We ran r2SCAN+rVV10 on RbTlHg2Br6 (C2/c) and found that its ΔE_hull is 57 meV per atom, its atomisation energy per atom is 2.24 eV per atom, its density is 5.54 g/cm^3 and its ΔEf with SOC is -0.864 eV per atom.